First-principles data

orthorhombic titanium tungsten beryllium silicide (Ti3W3Be4Si2) (Amm2) was studied in r2SCAN meta-GGA, where its enthalpy of formation equals -0.38 eV atom⁻¹.

hexagonal zirconium ruthenium antimonide (Zr5RuSb3) (P6_3/mcm) was studied in r2SCAN meta-GGA, where its enthalpy of formation equals -0.72 eV atom⁻¹.

Within r2SCAN+U, K2CuV2O8 (P21212) is found to have an enthalpy of formation of -1.86 eV atom⁻¹.

hexagonal Ta2CTe2 (P6_3mc) was studied in rev-vdW-DF2, where its enthalpy of formation equals -0.48 eV atom⁻¹.